Computed values

With r²SCAN on r²SCAN+rVV10 geometries, we obtain for reacted F2 (split into 2 × F (on Mo)) on Mo(110), with half a layer of O in threefold hollows (2×1) (coverage 0.89 per nm²) (remark: other products may be lower) a work function with the adsorbate of 5.42 eV. Calculations on the cleavage of the Si–Ge bond by aqueous OH⁻ in the SiH(GeH3)F-GeH3 cluster model of SiGe (3 additional explicit water molecules, 1 M etchant, associative mechanism) with ωB97M-V/SMD//B3LYP-D4 (remark: this method missed its lab check; rough, as its top isn't a saddle; ωB97M-V's barriers for Ge and SiGe are far above those from measured etch rates) yield a gas-phase electronic part of the Gibbs energy barrier at 25 °C of -47.3 kJ/mol, a continuum solvation part of the Gibbs energy barrier at 25 °C of 21.2 kJ/mol, a zero-point part of the Gibbs energy barrier at 25 °C of 9.7 kJ/mol, a thermal enthalpy part of the Gibbs energy barrier at 25 °C of -0.4 kJ/mol and an entropic (-TΔS) part of the Gibbs energy barrier at 25 °C of 53.7 kJ/mol.